DFT results

PBEsol ΔSCF on r2SCAN geometries gives B on Al's site next to a vacancy of Al in wurtzite AlN in P63mc (charge -3, atom: N with 1 B at 1.50 Å and 2 Al at 1.84 to 1.85 Å, 1.5 Å from the defect) (remark: such values missed their lab check) a core-level N 1s binding-energy shift (relative to the perfect crystal) of -2.41 eV. DD-r2SCAN gives Sn on Hf's site next to a vacancy of O in monoclinic HfO2 in P21/c (on the O site with 3 Hf neighbours at a mean 2.08 Å, net spin 0 μB at charge +2 and 1 μB at charge +1, in a metastable form at charge +1) (remark: one charge is never the lowest (negative U)) a mass-weighted displacement ΔQ between the charge states (+2/+1) of 4.01 amu^½ Å and a largest displacement of an atom between the charge states (+2/+1) of 0.45 Å. optB88-vdW//r2SCAN+rVV10 gives the reaction ethanedithiol → C2H5S2* + H* (by S-H scission, opening one of the surface's Si-N bonds; ethanedithiol = 1,2-ethanedithiol) on amorphous Si3N4 with 4.3 NH2 and 4.3 NH per nm² (1.16 nm² cell) (remark: not checked against measurements; its edge-sharing tetrahedra may be unusually reactive; one patch of a glass that a learned potential made; the slab has a lower form) a reaction energy (from the separated reactants to the adsorbed products) of -0.79 eV. LAK on r2SCAN geometries gives a Ga atom (neighbours O at 1.89, 1.94, 1.97 and 1.99 Å; H at 1.64 Å; nearest metal In at 2.97 Å; 1.64 Å from the defect) at an O vacancy holding one H (charge 0; as H on metal; the missing O was bonded to 2 In, 1 Ga and 1 Zn; nearest metals Ga at 2.1 Å, In at 2.2 Å, Zn at 2.3 Å, In at 2.3 Å and Zn at 3.3 Å) in amorphous-phase InGaZnO4 (remark: not checked against measurements; a learned potential made the glass; the structure isn't a minimum in HSE06; it may ionize in a larger cell; the isotropic part lacks core polarization; this form is never the stable one in HSE06) an isotropic ⁶⁹Ga hyperfine coupling of 180 MHz, a principal ⁶⁹Ga hyperfine value (smallest in size) of 171 MHz, a principal ⁶⁹Ga hyperfine value (middle in size) of 172 MHz and a principal ⁶⁹Ga hyperfine value (largest in size) of 199 MHz.